Simulation summary

We ran MACE-MPA-0 (machine-learned potential) on Zn3Al5 in R-3m, No. 166 and found that its E_form is 0.02 eV atom⁻¹.
We ran r²SCAN on BaV2O6(010) surface in P2_1/c, No. 14 (7.9 Å film) and found that its E_vac − E_CBM is 3.91 eV.
We ran r²SCAN on Sr2PtAl in R3m, No. 160 and found that its cell length a is 4.335 Å and its length of lattice vector c is 25.12 Å.
We ran HISS on Ba3IrO6 in C2/m, No. 12 (remark: not the ground state) and found that its net spin moment is 0.30 Bohr magnetons per atom.
We ran r²SCAN on LaPdSi(100) surface in I4_1md, No. 109 (8.5 Å film) and found that its γ_surf is 1.32 J/m².
We ran LDA on TlGaO2(010) surface in Ima2, No. 46 (8.0 Å film) and found that its ionisation energy is 4.79 eV.
When Sc3GaAlN5(010) surface in Imm2, No. 44 (8.8 Å film) is calculated with GGA-PBEsol, the computed smallest direct gap is 0.765 eV.
When Ba2Bi2O2Te3 in C2/m, No. 12 is calculated with LDA, the computed largest eigenvalue gap in the neighborhood of the Fermi level is 1.115 eV and the computed E_LUMO − E_HOMO is 1.115 eV.